{"formula": "4H-SiC", "case": "silver incorporated on the silicon sublattice, 4H crystal, h site of the Si sublattice, uncharged defects, spin 2S = 3, n_def = 1×10²⁰ cm⁻³, mean over all directions", "xc": "PBEsol (partly with r2SCAN force constants) + T-matrix and Boltzmann transport", "remark": "the same calculation in r2SCAN missed its lab check; leaves out scattering by the defect's spin or reorientation; from a small supercell, whose images affect the defect strongly", "phononic thermal conductivity k_ph at 200 K [W/m·K]": 221, "phononic thermal conductivity k_ph at 400 K [W/m·K]": 117, "phononic thermal conductivity k_ph at 600 K [W/m·K]": 83.2}